compound & system & theory & remark & principal ¹³⁹La hyperfine coupling of smallest magnitude [MHz] & middle eigenvalue of the ¹³⁹La hyperfine interaction tensor (ordered by absolute value) [MHz] & largest-magnitude principal value of the ¹³⁹La hyperfine tensor [MHz] \\
\hline
hexagonal La$_{2}$O$_{3}$ & complex formed by O-site N and La-site Hf (N$_\text{O}$–Hf$_\text{La}$), charge +1, spin 1/2, on the O site with 6 La at a mean 2.73 Å, about C1 symmetry, nucleus: La with 6 O at 2.35 to 2.75 Å and 1 N at 2.82 Å, 2.82 Å from the atom with the most spin & HSE06 & this charge is never the stable one; the isotropic part lacks core polarization & 2.08 & 2.66 & 44.0 \\